DFT results

atomic H adsorbed on chlorinated monoclinic HfO2(-111), with 2.3 terminal Cl and 6.9 bridging Cl per nm², coverage of 0.76 nm⁻² by r2SCAN+rVV10 => shortest H-Cl bond length between adsorbate and surface 1.32 Å